First-principles data

Crystal, Space group, Case, Functional, Substitutional energy [eV]
Zr3TiWSi3, P-6c2, "Sc substituting for Zr, 1 in 12", r²SCAN, -0.01